Simulation summary

- rhombohedral RhNa₂CsCl₆ [R3̄], 8 GPa: DFT-PBEsol computed bandgap 1.86 eV